| Formula | Space group | System | Functional | Remark | Result |
|---|---|---|---|---|---|
| CsErS2 (cesium erbium sulfide) | P6_3/mmc | - | PET-OMat-S (machine-learned potential) | not the ground state | enthalpy of formation -1.84 eV atom⁻¹ |
| Co-Pd-Au-Sn compound CoPd3Au2Sn8 | Pm | - | AM05 | - | electronic DOS in a window of about ±0.4 eV centered on the Fermi energy 0.425 states/eV per atom |
| Ti4InPbN2 | P-6m2 | on the lattice of Ti4InGeN2 | GGA-PBEsol | - | theoretical band gap E_g 0.00 eV |
| Mn-Co-Pt-Pd compound Mn2CoPt2Pd3 | Amm2 | - | GGA-PBEsol | - | volume per atom 13.9 Å^3/atom |
| Zr2TiAg3 | P4/mmm | - | GGA-PBEsol | - | volume per atom 18.1 Å^3/atom |
| TiVGe2 | Pmm2 | +1.5% biaxial strain in the (100) plane | PET-OMAD-S (machine-learned potential) | - | volume per atom 14.9 Å^3/atom |
| Ti-Nb-Rh-Ga compound TiNbRh6Ga4 | Cmmm | - | HISS+SOC | - | theoretical band gap E_g 0.00 eV |
| Gd2YMn4Sn4 | Immm | - | PET-OMat-S (machine-learned potential) | not the ground state | softest optical mode frequency at q = 0 (negative if unstable) 19.36 cm^-1 |
| YGaN2 (yttrium gallium nitride) | P-3m1 | - | M05 | - | theoretical band gap E_g 1.97 eV |
| Hf-Sn-Bi compound Hf6SnBi2 | P-62c | - | PET-MAD-S 1.6 (machine-learned potential) | - | Debye temperature from elastic constants 219.7 K |
| Ta-Mo compound Ta3Mo5 | P4/mmm | - | HSE12s | - | volume per atom 16.2 Å^3/atom |
| Sr2Pd3ZnGe4 (strontium palladium zinc germanide) | P-4m2 | -1% uniaxial strain along [001] | GGA-PBEsol | - | electronic DOS in a window of about ±0.2 eV centered on the Fermi energy 0.436 states/eV per atom; energy relative to the unstrained structure 0.282 meV per atom; σ (uniaxial, tension positive) -0.700 GPa |